(101) surface of α-cristobalite SiO2 with 4.9 Q³ silanols/nm², band of the symmetric Si-C stretch of CH3 bonded to Si (mixed with the symmetric Si-O stretch of O bonded to two Si; motion of the slab's own bonds; one mode per cell) at the reacting site after the step O-H* + SiMe3(NC4H8) → O-SiMe2(NC4H8)* + CH4, 1.6 nm² cell by rev-vdW-DF2 (remark: such values missed their lab check in r2SCAN+rVV10; the product may have lower forms; less sure, as it couples to atoms that were held) -> harmonic vibrational frequency 618 1/cm
MgO (magnesium monoxide), B_Mg-Ga_Mg, charge 0, Cs symmetry, local vibrational mode: the highest of 3, an asymmetric O-B-O stretch by r2SCAN (remark: its lab check passed, but had no case like this) -> harmonic frequency 1249 1/cm, harmonic local-mode frequency with boron-10 substituted for the defect's boron-11 atom 1290 1/cm
wurtzite GaN (P63mc), Mn on Ga's site next to interstitial Be, charge +1, Cs symmetry, local vibrational mode: the highest of 7 by RPBE at r²SCAN's lattice -> harmonic frequency 875 1/cm
InP (indium monophosphide), Si_In-H_i, charge 0, C3v symmetry, local vibrational mode: the 2nd highest of 7, a bend or wag of H across its bond to Si, 2-fold degenerate by HSE06 at r²SCAN's lattice -> ω_harm (64-site cell, 1 k-point) 904 1/cm
α-tin(II) oxide, V_Sn-H_i, charge -1, C1 but nearly Cs symmetry, local vibrational mode: the 2nd highest of 3, a bend or wag of H across its bond to O by r2SCAN -> harmonic frequency 770 1/cm, ω_harm (defect H → D) 580 1/cm, harmonic LVM frequency with one ¹⁶O located 0.97 Å from the defect H replaced by ¹⁸O 766 1/cm
bare Rh(111), band of the N-H stretch of NH bonded to N and two Rh (one mode per cell) at the reacting site after the step N2H4 → NHNH2* + H* (N2H4 dissociates at a bond to H), 1.0 nm² cell by r²SCAN+rVV10 (remark: such values missed their lab check in r2SCAN+rVV10; the product may have lower forms) -> harmonic vibrational frequency 3406 1/cm, anharmonic wavenumber estimated from a Morse potential 3232 1/cm, harmonic freq. (deuterated, H → D) 2493 1/cm
zinc-blende CdTe (F-43m), P on Te's site next to P on Te's site, charge +2, C1 symmetry, local vibrational mode: the 3rd highest of 7 found about its light atoms, shared by the defect's P and P by RPBE at r²SCAN's lattice -> ω_harm (64-site cell, 1 k-point) 310 1/cm
bare (0001) surface of hexagonal La2O3, band of the C-H stretch of CH3 bonded to N (the highest in wavenumber of 3 such; one mode per cell) at the reacting site after the step SiMe3(NMe2) → SiMe3* + NMe2*, 1.2 nm² cell by PBEsol (remark: such values missed their lab check in r2SCAN+rVV10; the product may have lower forms) -> harmonic vibrational frequency 2913 1/cm
bare (111)-oriented Ir, band of the bend of CH bonded to two C and Ir (mixed with the C-C stretch of CH bonded to two C and Ir; bend of CH bonded to two C and Pt; the 4th highest in wavenumber of 6 such; one mode per cell) at the reacting site after the step Pt(MeCp)Me3 → Pt(MeCp)Me2* + Me*, 1.0 nm² cell by PBEsol (remark: such values missed their lab check in r2SCAN+rVV10; other bonds also changed, which the equation doesn't show; the product may have lower forms) -> harmonic vibrational frequency 921 1/cm
4H-carborundum (P63mc), Mg_Si-F_i, 4H polytype, charge -1, C1 but nearly Cs symmetry, local vibrational mode: the highest of 6 found about its light atoms, mainly a stretch of C-F by RPBE at r²SCAN's lattice (remark: the structure changed as it relaxed; further local modes may be missing) -> harmonic frequency 987 1/cm
β-Ga2O3 (C2/m), N on O's site next to Si on Ga's site, charge 0, at a 4-fold site of O and a 4-fold site of Ga, Cs symmetry, local vibrational mode: the 2nd highest of 4 by HSE06 at r²SCAN's lattice (remark: its lab check passed, but had no case like this; may lie within the host's longitudinal optical band) -> harmonic frequency 850 1/cm
InGaZnO4 (amorphous, surface OH: 6.9 nm⁻²), band of the Si-O stretch of O bonded to Ga and Si (mixed with the Ga-O stretch of O bonded to Ga and Si; 2 modes per cell) at the reacting site after the step O-H* + O-SiMe2(NMe2)* → (O)2SiMe2* + HNMe2 (earlier: SiMe2(NMe2)2 binds at O-H and loses NMe2 as HNMe2), 1.2 nm² cell by r²SCAN+rVV10 (remark: such values missed their lab check in r2SCAN+rVV10; one small patch, and a learned potential made the glass; the product may have lower forms) -> intensity-weighted harmonic frequency ΣI_iω_i/ΣI_i 955 1/cm, harmonic freq. (deuterated, H → D) 950 1/cm
zinc-blende ZnS(110), with one H2S for each top Zn, a third of them split into SH and H, band of the free S-H stretch of hydrogen-bonded SH2 bonded to Zn (one mode per cell) at the reacting site after the step S-H* + HfCl4 → S-HfCl3* + HCl, 1.2 nm² cell by PBEsol (remark: the product may have lower forms) -> harmonic vibrational frequency 2450 1/cm
cubic yttrium(III) oxide, N_O-Si_Y, charge -2, C1 symmetry, local vibrational mode: the 3rd highest of 3, mainly a stretch of O-Si by r2SCAN (remark: its lab check passed, but had no case like this) -> harmonic frequency 664 1/cm, harmonic LVM frequency (defect nitrogen as ¹⁵N instead of ¹⁴N) 664 1/cm, harmonic wavenumber for ²⁸Si → ³⁰Si isotopic substitution at the Si atom of the defect 660 1/cm, harmonic LVM frequency with one ¹⁶O located 1.75 Å from the defect Si replaced by ¹⁸O 651 1/cm
hydroxylated α-Al2O3(0001) (15.3 bridging OH/nm²), band of the Al-O stretch of OH bonded to two Al (one mode per cell) at the reacting site before the step O-HfCl3* + H2O → O-HfCl2(OH)* + HCl (earlier: HfCl4 binds at O-H and loses Cl as HCl), 1.4 nm² cell by rev-vdW-DF2 (remark: such values missed their lab check in r2SCAN+rVV10; less sure, as it couples to atoms that were held) -> harmonic vibrational frequency 681 1/cm
clean Si(111)-2×2 with adatoms, band of the Si-H stretch of SiH bonded to three Si (mixed with the antisymmetric Ge-H stretch of GeH3 bonded to Si; one mode per cell) at the reacting site after the step GeH4(g) → GeH3* + H* (at an adatom and the nearest rest atom (bare Si and bare Si)), 1.5 nm² cell by r²SCAN+rVV10 (remark: the product may have lower forms) -> harmonic vibrational frequency 2149 1/cm, anharmonic wavenumber estimated from a Morse potential 2069 1/cm, harmonic freq. (deuterated, H → D) 1545 1/cm
Mo(110) with a (2×1) half-layer of O in threefold hollows, band of the bend of SH bonded to three Mo (the lower in wavenumber of 2 such; one mode per cell) at the reacting site after the step H2S → SH* + H* (H2S dissociates at a bond to H), 1.1 nm² cell by r²SCAN+rVV10 (remark: such values missed their lab check in r2SCAN+rVV10; the product may have lower forms) -> harmonic vibrational frequency 482 1/cm, harmonic freq. (deuterated, H → D) 359 1/cm
bare (0001)-oriented Ru, band of the bend of CH bonded to two C and Ru (mixed with the C-C stretch of CH bonded to two C and Ru; the 5th highest in wavenumber of 7 such; one mode per cell) at the reacting site after the step RuCp2 → Ru(C5H5)* + C5H5*, 1.0 nm² cell by PBEsol (remark: such values missed their lab check in r2SCAN+rVV10; the product may have lower forms) -> harmonic vibrational frequency 931 1/cm
GaAs (gallium monoarsenide), S_As-H_i, charge 0, C3v symmetry, local vibrational mode: the 3rd highest of 4, 2-fold degenerate by PBEsol at r²SCAN's lattice (remark: may lie within the host's longitudinal optical band) -> ω_harm (64-site cell, 1 k-point) 291 1/cm
ZnO (zinc monoxide), Ag_Zn-Li_i, charge +1, Cs symmetry, local vibrational mode: the 4th highest of 5, mostly of atoms other than the defect's Li, in a phonon gap by r2SCAN (remark: its lab check passed, but had no case like this) -> harmonic frequency 343 1/cm, ω_harm (⁶Li substituted for ⁷Li at the defect Li) 344 1/cm
hydroxylated m-HfO2(-111) with 2.3 terminal and 2.3 bridging OH groups per nm², band of the O-H stretch of hydrogen-bonded OH bonded to two Hf (the lower in wavenumber of 2 such; one mode per cell) at the reacting site after the step O-H* + MoOCl4 → O-MoOCl3* + HCl, 1.3 nm² cell by r²SCAN+rVV10 (remark: such values missed their lab check in r2SCAN+rVV10; other bonds also changed, which the equation doesn't show; the product may have lower forms) -> harmonic vibrational frequency 3398 1/cm, harmonic freq. (deuterated, H → D) 2476 1/cm
α-quartz germanium oxide, Si_Ge-Y_Ge, charge -1, C1 symmetry, local vibrational mode: the 3rd highest of 7, in a phonon gap by RPBE at r²SCAN's lattice (remark: its lab check passed, but had no case like this; the structure may be metastable in r2SCAN) -> harmonic frequency 640 1/cm
diamond-cubic Ge (Fd-3m), P on Ge's site next to Si on Ge's site, at the measured lattice, charge +1, C3v symmetry, local vibrational mode: the 3rd highest of 3, 2-fold degenerate by r2SCAN -> harmonic frequency 325 1/cm, ω_harm (64-site cell, 1 k-point) 330 1/cm, harmonic wavenumber for ²⁸Si → ³⁰Si isotopic substitution at the Si atom of the defect 324 1/cm
BN (F-43m), interstitial B, charge -1, Cs but nearly C2v symmetry, local vibrational mode: the 3rd highest of 3 by r2SCAN -> harmonic frequency 1520 1/cm, harmonic local-mode frequency with boron-10 substituted for the defect's boron-11 atom 1559 1/cm